DFT results

PTc (P-6m2)
functional: DFT (PBEsol)
mass density: 7.78 g/cm³
density of states at the Fermi energy: 0.49 per eV per atom

Cu4K3Se4 (C2/m)
functional: DFT (r2SCAN)
mass density: 4.41 g/cm³
energy above the lowest-energy combination of other phases: -20 meV/atom
cohesion energy: 3.33 eV/atom
density of states at the Fermi energy: 0.29 per eV per atom

1T-RhTe2 (P-3m1)
functional: DFT (PBEsol)
clean-limit coherence length: 206 nm
electron–phonon coupling constant times mean square phonon energy: 124 meV²
Fermi-surface variation of the superconducting energy gap Δ: 42 %
clean-limit London penetration depth: 47 nm
Allen–Dynes logarithmic average frequency: 9.8 meV

RhSiTh (P63/mmc)
functional: PBEsol with the coupling to phonons
electronic specific heat coefficient γ: 21.36 mJ/(mol K²)

Cl6K2W (I4/mmm)
functional: r2SCAN+rVV10
calculated energy band gap: 0.18 eV

Ag3KNa2Sb2 (R-3m), temperature: 600, bands: hse06, doping: 20
functional: r2SCAN's bands fitted to HSE06's (with spin-orbit coupling)
Eg used (HSE06+SOC, < 0 for band overlap): 0.74 eV

ClO7TaW (P-1)
functional: DFT (r2SCAN)
high-frequency dielectric constant ε∞: 4.28
wavenumber of the lowest optical phonon at the Γ point: 46 1/cm
ω_max(Γ) with LO–TO splitting: 992 1/cm
combined spectral width of the hyperbolic regions: 748 1/cm
ω_min of the polar optical modes: 67 1/cm

CsSb3Te2 (Cm)
functional: r2SCAN+rVV10
mass density: 5.71 g/cm³
cohesion energy: 2.71 eV/atom